First-principles data

harmonic transition-state theory on rev-vdW-DF2 gives *COH → *CO + *H over Ru(10-11) (remark: this method missed its lab check on barriers) a log10 of the forward rate constant in s⁻¹ (200 °C) of 4.7, a log10 of the forward rate constant in s⁻¹ (300 °C) of 6.2, a log10 of the forward rate constant in s⁻¹ (400 °C) of 7.3 and a log10 of the backward rate constant in s⁻¹ (300 °C, per site at unit coverages) of 0.0.
LAK on r2SCAN geometries predicts that an In atom (neighbours O at 2.03, 2.04, 2.11 and 2.12 Å; nearest metal Ga at 3.39 Å; 3.14 Å from the defect) at interstitial H (charge 0; as H on metal; nearest metals Zn at 1.8 Å, Zn at 1.8 Å, In at 2.7 Å, Ga at 2.9 Å and In at 3.1 Å) in amorphous InGaZnO4 of low density (4.75 g/cm³) (remark: a learned potential made the glass; the structure isn't a minimum in HSE06; this form is never the stable one in HSE06) has a net s spin on the atom (in its PAW sphere) of -0.002 electrons, a net p spin on the atom (in its PAW sphere) of -0.003 electrons and a net d spin on the atom (in its PAW sphere) of 0.001 electrons.
transition-state theory on rev-vdW-DF2//r2SCAN+rVV10 predicts that the reaction butanal → C4H7O* + H* (as an enolate) on OH-terminated a-WO3 (4.1 OH/nm²) as a model for tungsten native oxide (1.46 nm² periodic slab, gas held at 10 Pa) (remark: this method missed its lab check on sticking probabilities; a lower path may exist; one patch of a glass that a learned potential made; with estimated vibrations) has a log10 of the rate constant of the reaction from the adsorbed state in s⁻¹ (250 °C) of -0.4.
DD-PBE0 predicts that interstitial oxygen in amorphous indium zinc oxide (In:Zn = 2:1) (peroxide site, bond lengths at q = 0: O–In 2.11 and 2.23 Å on one end, O–Zn 1.97 Å and O–In 2.20 Å on the other) (remark: a learned potential made the glass; not checked against measurements, and a related check on crystals missed; a single hole may be bound too weakly; one site in one model) has a transition level below conduction band (0/-1) of 0.26 eV, a transition level below conduction band (-1/-2) of 1.03 eV, a transition level above valence band (0/-1) of 2.36 eV and a transition level above valence band (-1/-2) of 1.59 eV.